PBE run on Sn2SSe [Pmm2, #25], under uniaxial strain of -0.75% in the [001] direction finished: unit-cell edge length a = 4.211 Å, lattice parameter b = 5.967 Å, c = 4.265 Å, density ρ = 5.398 g/cm3, ⟨dNN⟩ = 2.862 Å, shortest Sn–X distance (X in the first shell) = 2.783 Å
LDA run on Zr2Pt3S2Se8 [P-3m1] finished: density of states within about 0.4 eV of the Fermi energy = 0.209 states/eV per atom
PBE run on Tb2BiO2 [I4/mmm], -1.5% biaxial strain in the (100) plane finished: volume = 20.6 Å^3/atom
LDA run on Hf4TiN5 [I4/mmm] finished: E_f = -2.17 eV per atom
MACE-MPA-0 (machine-learned potential) run on WTaCo6 [P-6m2] (remark: without LO-TO splitting) finished: highest-frequency Γ mode without LO–TO splitting = 266 cm^-1
PBEsol run on ZrRuSi2 [Pmc21, #26] finished: density ρ = 6.643 g/cm3, ⟨dNN⟩ = 2.487 Å, unit-cell edge length a = 3.029 Å, lattice parameter b = 7.055 Å, c = 5.812 Å, mean bond length between the Ru site and its 6 nearest neighbours = 2.455 Å
LDA run on Hf3Zr3C2N2 [Pm, #6], -0.8% (010) biaxial strain finished: distance from nitrogen to the furthest atom in its first coordination sphere = 2.295 Å, lattice strain perpendicular to the (010) planes = 0.392 %
mBJ run on GaAlP2 [Cm, #8], under uniaxial strain of +1.2% in the [010] direction finished: effective mass of electrons = 0.37 m₀
MACE-MPA-0 (machine-learned potential) run on Fe2HfSi2 [Pbcm, #57] finished: volume = 12.8 Å^3/atom
PBEsol run on L12 NbRu3 [Pm-3m], at 7.5 GPa finished: density of states within about 0.2 eV of the Fermi energy = 1.052 states/eV per atom, mean carrier speed at the Fermi energy = 5.132 10⁵ m/s, modulus of rigidity (Hill average) = 153.9 GPa, Young's modulus (Voigt–Reuss–Hill average) = 399.1 GPa, elastic stiffness coefficient c11 = 462.5 GPa, elastic stiffness coefficient c12 = 258.9 GPa
PBE run on hexagonal FeGe [P6/mmm], +2.4% shear strain between [0001] and [1-100] finished: net magnetic moment μ = 0.69 μB/atom; vs measured: unstrained FeGe (B20, P213): saturation moment per atom = 0.5 μB (bulk, field-saturated helimagnet)
r²SCAN run on titanium dioxide (TiO2) [P3121, #152], +1% [11-20] uniaxial strain, lateral dimensions fixed finished: strain energy = 0.624 meV/atom, uniaxial stress σ (positive in tension) = 1.018 GPa
SevenNet-l3i5+D3(BJ) (machine-learned potential) run on scandium aluminate (ScAlO3) [R3c, #161], -3.6% [0001] uniaxial strain, lateral dimensions fixed finished: strain energy = 10.07 meV/atom, uniaxial stress σ (positive in tension) = -9.059 GPa
PET-OMat-S (machine-learned potential) run on NiCoAl5 [R3m, #160] finished: volume = 14.1 Å^3/atom
PBEsol run on YSc2AlN4 [P2/m, #10] finished: compression modulus = 201 GPa
rev-vdW-DF2 run on TiSSe [R3m, #160] finished: volume = 20.9 Å^3/atom